Q: What does r2SCAN+rVV10 shifted to the HSE06 gap give for C6H14CuN2O5 [C2/c]?
A: The RI at 589 nm (along c) is 1.54, the index of refraction for b-polarized light (589 nm) is 1.56 and the n(589 nm) for E ⊥ bc is 1.68.

Task: estimate the r2SCAN+rVV10 shifted to the HSE06 gap result for Sr2LaAgSe4 [P2/m].
Answer: index of refraction at 589 nm for light polarized 44° from the c-axis 2.57, index of refraction for b-polarized light (589 nm) 2.61 and refractive index for 589 nm light polarised at an angle of 25° to the a-axis 2.62

Q: What does r2SCAN+rVV10 shifted to the HSE06 gap give for TlMnScTe3 [Cmcm]?
A: The real part of the refractive index for E ∥ a at 589 nm is 4.58, the index of refraction for b-polarized light (589 nm) is 3.73 and the RI at 589 nm (along c) is 4.24.

Q: What does r2SCAN shifted to the HSE06 gap give for Ba2PO3N [#62]?
A: The real part of the refractive index for E ∥ a at 589 nm is 1.92, the index of refraction for b-polarized light (589 nm) is 1.90 and the RI at 589 nm (along c) is 1.91.

Task: estimate the r2SCAN shifted to the HSE06 gap result for VRuCaO6 [#163].
Answer: no(589 nm) 2.95 and RI at 589 nm (along c) 2.38

Task: estimate the r2SCAN+U shifted to the HSE06 gap result for double perovskite In2MnNiO6.
Answer: index of refraction at 589 nm for light polarized 9° from the c-axis 2.49, n(589 nm) nearly ⊥ bc 2.53 and index of refraction for b-polarized light (589 nm) 2.55

Task: estimate the r2SCAN+rVV10 shifted to the HSE06 gap result for CsHg2VCl8 [P-1].
Answer: n(589 nm) at 26° from the b axis 1.80, refractive index for 589 nm light polarised at an angle of 34° to the a-axis 1.85 and index of refraction at 589 nm for light polarized 47° from the c-axis 1.94

Q: What does r2SCAN shifted to the HSE06 gap give for K2AgAlH6 [I4/mmm]?
A: The no(589 nm) is 2.35 and the RI at 589 nm (along c) is 2.33.

Q: What does r2SCAN shifted to the HSE06 gap give for IrPuH3 [#2]?
A: The refractive index for 589 nm light polarised at an angle of 27° to the a-axis is 3.63, the n(589 nm) at 41° from the b axis is 3.76 and the index of refraction at 589 nm for light polarized 46° from the c-axis is 5.19.

Q: What does r2SCAN+U+rVV10 shifted to the HSE06 gap give for Co4CsCl8 [#143]?
A: The no(589 nm) is 1.93 and the RI at 589 nm (along c) is 1.42.

Task: estimate the r2SCAN+rVV10 shifted to the HSE06 gap result for PaNCl [#59].
Answer: real part of the refractive index for E ∥ a at 589 nm 3.23, index of refraction for b-polarized light (589 nm) 1.75 and RI at 589 nm (along c) 2.43

Task: estimate the r2SCAN shifted to the HSE06 gap result for K2GeF6 [P63mc].
Answer: no(589 nm) 1.42 and RI at 589 nm (along c) 1.41
Experimentally, K2GeF6 (P-3m1) has a refractive index of 1.383 (single crystal, at 589 nm, in the basal plane) and a refractive index of 1.381 (single crystal, at 589 nm, along c).

Task: estimate the r2SCAN+rVV10 shifted to the HSE06 gap result for AgNa2PSe4 [#82].
Answer: no(589 nm) 2.68 and RI at 589 nm (along c) 2.47

Q: What does r2SCAN shifted to the HSE06 gap give for TiLi2Rb3F9 [#164]?
A: The no(589 nm) is 1.49 and the RI at 589 nm (along c) is 1.50.

Task: estimate the r2SCAN+rVV10 shifted to the HSE06 gap result for Tl4RhSbCl12 [P4/mmm].
Answer: no(589 nm) 2.28 and RI at 589 nm (along c) 1.65

Q: What does r2SCAN+rVV10 shifted to the HSE06 gap give for Na2SrBr2Cl2 [C2/m]?
A: The refractive index for 589 nm light polarised at an angle of 26° to the a-axis is 1.67, the index of refraction for b-polarized light (589 nm) is 1.67 and the index of refraction at 589 nm for light polarized 48° from the c-axis is 1.71.

Task: estimate the r2SCAN shifted to the HSE06 gap result for Nb2LiNaO4 [#164].
Answer: no(589 nm) 3.48 and RI at 589 nm (along c) 2.12

Task: estimate the r2SCAN+U shifted to the HSE06 gap result for BaCo(PO4)F [P212121].
Answer: real part of the refractive index for E ∥ a at 589 nm 1.72, index of refraction for b-polarized light (589 nm) 1.71 and RI at 589 nm (along c) 1.72

Q: What does r2SCAN shifted to the HSE06 gap give for MoAg2I4O14 [#15]?
A: The index of refraction for b-polarized light (589 nm) is 2.19, the index of refraction at 589 nm for light polarized 28° from the c-axis is 2.26 and the refractive index for 589 nm light polarised at an angle of 19° to the a-axis is 2.30.

Q: What does r2SCAN+rVV10 shifted to the HSE06 gap give for AuHgRb2Cl6 [#12]?
A: The refractive index approximately perpendicular to (001) at a wavelength of 589 nm is 1.89, the index of refraction for b-polarized light (589 nm) is 1.92 and the refractive index for 589 nm light polarised at an angle of 10° to the a-axis is 1.97.

Q: What does r2SCAN+rVV10 shifted to the HSE06 gap give for HoPm3Tl4S8 [#166]?
A: The no(589 nm) is 2.75 and the RI at 589 nm (along c) is 2.82.

Q: What does r2SCAN shifted to the HSE06 gap give for ZnHgS2 [#31]?
A: The real part of the refractive index for E ∥ a at 589 nm is 2.70, the index of refraction for b-polarized light (589 nm) is 2.85 and the RI at 589 nm (along c) is 2.79.

Q: What does r2SCAN shifted to the HSE06 gap + spin-orbit coupling give for PbZrO3 [R-3]?
A: The no(589 nm) is 2.30 and the RI at 589 nm (along c) is 2.20.
Experimentally, PbZrO3 (Pbam) has a refractive index of 2.18 (at 589 nm, middle principal value) and a refractive index of 2.2 (at 589 nm, greatest principal value).

Task: estimate the r2SCAN+U shifted to the HSE06 gap result for Zn2Fe3RhO8 [R-3m].
Answer: no(589 nm) 2.34 and RI at 589 nm (along c) 2.48

Q: What does r2SCAN+rVV10 shifted to the HSE06 gap give for C13H14N2O2 [#2]?
A: The n(589 nm) at 42° from the b axis is 1.53, the n(589 nm) at 48° from the b axis is 1.90 and the refractive index for 589 nm light polarised at an angle of 46° to the a-axis is 2.36.

Task: estimate the r2SCAN+U shifted to the HSE06 gap result for VMgP2O7 [#5].
Answer: refractive index for 589 nm light polarised at an angle of 35° to the a-axis 1.68, index of refraction at 589 nm for light polarized 47° from the c-axis 1.69 and index of refraction for b-polarized light (589 nm) 1.70

Q: What does r2SCAN shifted to the HSE06 gap give for beta-LaSc3B4O12?
A: The no(589 nm) is 1.83 and the RI at 589 nm (along c) is 1.77.
As measured, LaSc3B4O12 (phase not stated) has a refractive index of 1.828 (single crystal, at 1000 nm, along x).

Q: What does r2SCAN+rVV10 shifted to the HSE06 gap give for Cr2ZrO8 [P-3m1]?
A: The no(589 nm) is 2.37 and the RI at 589 nm (along c) is 2.39.

Q: What does r2SCAN shifted to the HSE06 gap give for SrMnPF [P4/nmm]?
A: The no(589 nm) is 3.38 and the RI at 589 nm (along c) is 2.53.

Task: estimate the r2SCAN+U+rVV10 shifted to the HSE06 gap result for Mn2HgRb3Br9 [#164].
Answer: no(589 nm) 2.15 and RI at 589 nm (along c) 2.07

Task: estimate the r2SCAN+rVV10 shifted to the HSE06 gap result for AgBaSeI [#166].
Answer: no(589 nm) 2.46 and RI at 589 nm (along c) 2.38

Q: What does r2SCAN+U shifted to the HSE06 gap give for TaMnO4 [#2]?
A: The index of refraction at 589 nm for light polarized 35° from the c-axis is 2.12, the refractive index for 589 nm light polarised at an angle of 29° to the a-axis is 2.38 and the n(589 nm) at 27° from the b axis is 2.44.